DFT results

In0.0625Al0.9375As0.5P0.5–Ge heterointerface, coherently strained to (110)-oriented Ge
functional: HSE06 + SOC
hole barrier from the first layer into the second: -1.385 eV
calculated first layer's gap: 2.029 eV
calculated second layer's gap: 0.716 eV

La substituting for Ni at the NiSi0.5Ge0.5(010)/Si0.5Ge0.5(001) interface, 1.62×10¹⁴ atoms/cm²
functional: r2SCAN
remark: another sort of site lies lower; a nearly equal site gives another shift; an idealized interface; this method failed its lab check
segregation energy (from the interior of NiSi0.5Ge0.5): -2.21 eV
shift of the electron barrier (doped less clean): 0.01 eV

interfacial Pb_Ge or Pb_Si defect in the Si0.75Ge0.25/Si(110) heterostructure, 0.6×10¹⁴ atoms/cm²
functional: r2SCAN
remark: the alloy is an ordered stand-in
segregation energy (from the interior of Si): -0.02 eV
segregation energy (from the interior of Si0.75Ge0.25): -0.03 eV
shift of the band offsets (Si0.75Ge0.25 less Si): 0.00 eV

bilayer with BiOI on top of WSi2N4
functional: r2SCAN+rVV10
binding energy: 15.59 meV/Å²
spacing: 3.521 Å
interface dipole: 0.054 eV

NbNi3 on 4H-SiC (000-1)
functional: r2SCAN with HSE06 band edges
remark: this method failed its lab check
electron barrier: 1.30 eV
hole barrier: 1.83 eV

Pd2As on 6H-SiC(000-1)
functional: r2SCAN with HSE06 band edges
remark: this method failed its lab check
electron barrier: 0.78 eV
hole barrier: 2.13 eV

rock salt-structured KBr (110) with a W (110) overlayer
functional: r2SCAN+rVV10 with HSE06 band edges
electron barrier: 1.66 eV

InP0.6875Sb0.3125–AlSb heterointerface, coherently strained to (001)-oriented InAs0.8125Sb0.1875
functional: HSE06 + SOC
hole barrier from the first layer into the second: 0.004 eV
calculated second layer's gap: 1.536 eV